- aqueous cleavage of the Si-H bond of SiH(NH2)2-H (a cluster model of hydrogen-rich nitride or polysilazane) by water, associative reaction in pure water with 3 more waters included explicitly: LC-ωPBE-D3(BJ)/SMD//B3LYP-D4 (remark: this method missed its lab check) Gibbs energy of the fourth transition state relative to the separated reactants (Si-O forms and 2 H transfers, 25 °C) 34.1 kJ/mol, G(INT4, adduct) − G(separated reactants) at 25 °C -33.8 kJ mol⁻¹, relative free energy ΔG of the Si–H bond-breaking transition state TS5 at 25 °C (separated reactants taken as zero) 31.1 kJ mol⁻¹, Gibbs energy of the fifth intermediate relative to the separated reactants (with the bond broken and a new group on the center, 25 °C) -1.5 kJ/mol, relative free energy of the H-transfer TS6 with respect to the isolated reactants at 25 °C 2.5 kJ mol⁻¹, relative Gibbs energy of the post-reaction complex (25 °C, separated reactants as zero) -101.6 kJ mol⁻¹
- Zr-O bond breaking by H3PO4(aq) in ZrO2 modeled as a Zr(OH)3-OZr(OH)3 cluster, 1 extra explicit water, etchant concentration 1 mol dm⁻³, route on which the metal binds the new group first: ωB97M-V/C-PCM//B3LYP-D4 (remark: this method missed its lab check; includes the metal's uptake of water; the metal may hold too few waters; forms with a further bridge, which can be much lower, were left out) Gibbs free energy of the fourth transition state (Zr-O bond cleavage) relative to the separated reactants at 25 °C -53.4 kJ mol⁻¹, relative Gibbs energy of the post-reaction complex (25 °C, separated reactants as zero) -57.8 kJ mol⁻¹
- the aqueous cleavage of the Si-N bond of Si(NH2)F2-N(SiH3)2 (a cluster model of silicon nitride) by F⁻, 3 further explicit waters, etchant at 1 mol/L, associative path: ωB97M-V/C-PCM//B3LYP-D4 (remark: this method missed its lab check) TS4 free energy referenced to the infinitely separated reactants (Si–N bond rupture and H transfer, 25 °C) 31.9 kJ mol⁻¹
- the aqueous cleavage of the Si-O bond of SiF3-OSiH3 (a cluster model of SiO2) by F⁻, 1 further explicit water, etchant at 1 mol/L, associative path: ωB97M-V/SMD//B3LYP-D4 (remark: this method missed its lab check; with so few waters the separated reactants lie too high, so the etchant seems too reactive) Gibbs free energy of the fourth transition state (Si-O bond cleavage) relative to the separated reactants at 25 °C -36.9 kJ mol⁻¹, relative Gibbs energy of the post-reaction complex (25 °C, separated reactants as zero) -65.7 kJ mol⁻¹
- cleavage of the Si–N bond in the silicon nitride model cluster Si(NH2)3-N(SiH3)2 by aqueous HF2⁻ in the presence of NH4⁺, extra explicit H2O: 3, etchant: 1 mol/L, preassociated, mechanism: associative: ωB97M-V/C-PCM//B3LYP-D4 (remark: this method missed its lab check) TS4 free energy referenced to the infinitely separated reactants (Si–N bond rupture and H transfer, 25 °C) 31.2 kJ mol⁻¹, relative Gibbs energy of the post-reaction complex (25 °C, separated reactants as zero) -53.4 kJ mol⁻¹
- Si-N bond scission by aqueous NH3 in Si(NH2)3-NH2 (a model cluster for Si3N4), plus 3 explicit H2O, etchant conc. 1 M, proceeding associatively: LC-ωPBE-D3(BJ)/SMD//B3LYP-D4 (remark: this method missed its lab check; in ωB97M-V/SMD it lies below a neighboring minimum, so is no barrier from that side) Gibbs free energy of the fourth transition state (Si-N bond cleavage) relative to the separated reactants at 25 °C 53.3 kJ mol⁻¹
- Al silicate Si-O scission by F⁻(aq) (cluster model SiF3-OAl(OH)2(H2O)), plus 3 explicit H2O, etchant conc. 1 M, proceeding associatively: ωB97M-V/SMD//B3LYP-D4 (remark: this method missed its lab check; in ωB97M-V/SMD it lies below a neighboring minimum, so is no barrier from that side; includes the metal's uptake of water; the metal may hold too few waters; forms with a further bridge, which can be much lower, were left out) ΔG‡ of TS4 (H transfer) measured from the separated reactants at 25 °C -26.5 kJ mol⁻¹
- wet chemical oxidation of the Ge-Sn bond in GeSn (cluster model GeF3-SnH3) by aqueous H2O2, with 3 extra water molecules treated explicitly, 1 mol L⁻¹ etchant, oxidation via a multistep mechanism: LC-ωPBE-D3(BJ)/SMD//B3LYP-D4 (remark: this method missed its lab check) Gibbs energy of the fourth transition state relative to the separated reactants (Ge-O forms and O-O breaks, 25 °C) 127.1 kJ/mol
- reaction in which the HF2⁻ anion, accompanied by the NH4⁺ cation, splits the Si–O bond of Si(CH3)(OH)2–OSi(OH)3 (a cluster model of a low-permittivity organosilicate) in water, extra explicit H2O: 3, etchant: 1 mol/L, preassociated, mechanism: associative: PBE0-D3(BJ)/SMD//B3LYP-D4 (remark: this method missed its lab check; in ωB97M-V/SMD it lies below a neighboring minimum, so is no barrier from that side) Gibbs free energy of the fourth transition state (Si-O bond cleavage) relative to the separated reactants at 25 °C 49.4 kJ mol⁻¹
- the aqueous cleavage of the Si-O bond of SiF3-OSi(OH)F2 (a cluster model of SiO2) by HF with H3O⁺, 3 further explicit waters, etchant at 1 mol/L, its parts already together, associative path: LC-ωPBE-D3(BJ)/SMD//B3LYP-D4 (remark: this method missed its lab check) Gibbs free energy of the fourth transition state (Si-O bond cleavage) relative to the separated reactants at 25 °C 38.7 kJ mol⁻¹, relative Gibbs energy of the post-reaction complex (25 °C, separated reactants as zero) 32.9 kJ mol⁻¹